Au3Se2TaTe2 (Cmm2, #35), cell parameters taken from Ag3TaSe2Te2
functional: DFT-HSE06
calculated energy gap: 1.28 eV

TiIrZnAl (F-43m)
functional: evGW@r²SCAN
calculated energy gap: 0.67 eV

BAl2N3 (Cc), +1% biaxial strain in the (100) plane
functional: PBE0-1/3
calculated energy gap: 5.58 eV

ordered IrAsTe0.25Se0.75 (R3, #146)
functional: LDA (VWN)
calculated energy gap: 1.08 eV

InGaTe (P3m1)
functional: DFT-PBEsol
calculated energy gap: 0.00 eV

Ta2WTi3 (Amm2), on the lattice of Ta2WMo3
functional: rVV10
calculated energy gap: 0.00 eV

ordered GaSbTe2.5Se0.5 (Cm, #8), cell parameters taken from Ga2Al2Te5Se
functional: B3PW91
calculated energy gap: 1.22 eV

aluminum nitride, shear strain of +2.25% between the [0001] and [1-100] directions
functional: PBE0
calculated energy gap: 6.48 eV
expt.: unstrained AlN (wurtzite, P63mc): band gap 6.2 eV (298 K)